Calculated properties

Task: estimate the r²SCAN result for Ni3PS (space group P2_1/m).
Answer: dNN(Ni–P) 2.22 angstrom and dNN(Ni–S) 2.22 angstrom

Q: What does r²SCAN give for LuNb3O24P6 (space group R3)?
A: The dNN(P–O) is 1.49 angstrom, the dNN(Nb–O) is 1.94 angstrom and the dNN(Lu–O) is 2.16 angstrom.

Task: estimate the r²SCAN result for In2SrY2 (space group P4/mbm).
Answer: dNN(Y–In) 3.17 angstrom and closest Sr–Sr contact distance 3.48 angstrom

Task: estimate the r²SCAN result for Hf3Ni7Si4 (space group C2/m).
Answer: dNN(Ni–Si) 2.27 angstrom, dNN(Hf–Ni) 2.70 angstrom and dNN(Hf–Si) 2.70 angstrom

Task: estimate the r²SCAN result for AgCu5Zn2 (space group Amm2).
Answer: dNN(Cu–Zn) 2.53 angstrom, closest Cu–Cu contact distance 2.54 angstrom and dNN(Cu–Ag) 2.62 angstrom

Task: estimate the r²SCAN result for AlSc4Zn3 (space group R-3m).
Answer: dNN(Sc–Zn) 2.84 angstrom and dNN(Sc–Al) 2.91 angstrom

Q: What does r²SCAN give for Ni2Pd6Zn (space group Fmmm)?
A: The dNN(Ni–Pd) is 2.57 angstrom and the dNN(Pd–Zn) is 2.59 angstrom.

Task: estimate the r2SCAN+rVV10 result for Na4LiPa3Te8 (space group R-3m).
Answer: dNN(Li–Te) 3.08 angstrom, dNN(Pa–Te) 3.09 angstrom and dNN(Na–Te) 3.18 angstrom

Task: estimate the r2SCAN+rVV10 result for Cl8InPb2Tl (space group P2/m).
Answer: dNN(In–Cl) 2.52 angstrom, dNN(Pb–Cl) 2.80 angstrom and dNN(Tl–Cl) 3.06 angstrom

Task: estimate the r²SCAN result for CClN2Pm (space group P2_1/m).
Answer: dNN(C–N) 1.21 angstrom, dNN(Pm–N) 2.49 angstrom and dNN(Pm–Cl) 2.95 angstrom

Q: What does r²SCAN give for Ca4CuRh (space group C2/c)?
A: The dNN(Ca–Rh) is 2.87 angstrom and the dNN(Ca–Cu) is 2.97 angstrom.

Task: estimate the r2SCAN+rVV10 result for Ca2NiRh (space group R3m).
Answer: dNN(Ni–Rh) 2.36 angstrom, dNN(Ca–Ni) 2.97 angstrom and dNN(Ca–Rh) 2.97 angstrom

Q: What does r²SCAN give for AmH6IrNa (space group F-43m)?
A: The dNN(Ir–H) is 1.68 angstrom, the dNN(Am–H) is 2.60 angstrom and the dNN(Na–H) is 2.60 angstrom.

Q: What does r2SCAN+U give for Li3VCl6 (space group C2)?
A: The dNN(V–Cl) is 2.39 angstrom and the dNN(Li–Cl) is 2.48 angstrom.

Task: estimate the r²SCAN result for BaCa3Cu (space group Pm-3m).
Answer: dNN(Ca–Cu) 2.92 angstrom and dNN(Ba–Ca) 4.13 angstrom

Task: estimate the r2SCAN+rVV10 result for Cl8HgRb3Tl3 (space group R-3m).
Answer: dNN(Hg–Cl) 2.71 angstrom, dNN(Tl–Cl) 3.18 angstrom and dNN(Rb–Cl) 3.21 angstrom

Q: What does r²SCAN give for CePu4O10 (space group I4/mmm)?
A: The dNN(Pu–O) is 2.33 angstrom and the dNN(Ce–O) is 2.35 angstrom.

Q: What does r2SCAN+rVV10 give for CsTlAs (space group C2/m)?
A: The closest As–As contact distance is 2.46 angstrom, the dNN(Tl–As) is 2.94 angstrom and the dNN(Cs–As) is 3.51 angstrom.

Task: estimate the r2SCAN+rVV10 result for CaGd2Po4 (space group P2/m).
Answer: dNN(Gd–Po) 3.12 angstrom and dNN(Ca–Po) 3.17 angstrom

Task: estimate the r²SCAN result for ILiO6Ra2 (space group Fm-3m).
Answer: dNN(I–O) 1.90 angstrom, dNN(Li–O) 2.29 angstrom and dNN(Ra–O) 2.97 angstrom

Q: What does r²SCAN give for Ag4Au2In (space group C2/m)?
A: The dNN(Au–In) is 2.69 angstrom and the closest Ag–Ag contact distance is 2.74 angstrom.

Task: estimate the r²SCAN result for In4LaSr (space group Imm2).
Answer: closest In–In contact distance 2.93 angstrom, dNN(La–In) 3.47 angstrom and dNN(Sr–In) 3.50 angstrom

Q: What does r²SCAN give for PdSr (space group Pnma)?
A: The closest Pd–Pd contact distance is 2.76 angstrom and the dNN(Sr–Pd) is 3.19 angstrom.

Q: What does r²SCAN give for Fe2As (space group F-43m)?
A: The dNN(Fe–As) is 2.41 angstrom and the closest Fe–Fe contact distance is 2.41 angstrom.

Task: estimate the r2SCAN+rVV10 result for F2H4MnN2 (space group C2/m).
Answer: dNN(N–H) 1.02 angstrom and dNN(Mn–F) 1.80 angstrom

Q: What does r²SCAN give for F8Na3Nb (space group C2/c)?
A: The dNN(Nb–F) is 1.99 angstrom and the dNN(Na–F) is 2.22 angstrom.

Q: What does r²SCAN give for Ge4La2Rh3Zn (space group P-4m2)?
A: The dNN(Rh–Ge) is 2.46 angstrom, the dNN(Zn–Ge) is 2.56 angstrom and the dNN(La–Ge) is 3.28 angstrom.

Q: What does r²SCAN give for F6In2Si (space group Fm-3m)?
A: The dNN(Si–F) is 1.70 angstrom and the dNN(In–F) is 3.01 angstrom.

Q: What does r²SCAN give for Sc2Th (space group R-3m)?
A: The closest Sc–Sc contact distance is 3.25 angstrom and the dNN(Th–Sc) is 3.34 angstrom.

Q: What does r²SCAN give for Ni4ScSn (space group F-43m)?
A: The closest Ni–Ni contact distance is 2.42 angstrom, the dNN(Ni–Sn) is 2.83 angstrom and the dNN(Sc–Ni) is 2.83 angstrom.

Q: What does r2SCAN+rVV10 give for Au3KSe4Ti (space group P-43m)?
A: The dNN(Ti–Se) is 2.42 angstrom, the dNN(Au–Se) is 2.63 angstrom and the dNN(K–Se) is 3.00 angstrom.

Q: What does r²SCAN give for AsLaNi (space group P6_3/mmc)?
A: The dNN(Ni–As) is 2.40 angstrom and the dNN(La–Ni) is 3.16 angstrom.